Task: estimate the r²SCAN result for ZrCrB (No. 129).
Answer: DOS at E_F 0.58 per eV per atom

Q: What does r²SCAN give for Mg₄CoIn (No. 71)?
A: The DOS at E_F is 0.22 per eV per atom.

Task: estimate the r²SCAN result for ordered RhGa₀.₂Al₀.₈ (No. 123).
Answer: DOS at E_F 0.21 per eV per atom

Task: estimate the r²SCAN result for Y4Mg3Co (P4/mmm).
Answer: DOS at E_F 0.70 per eV per atom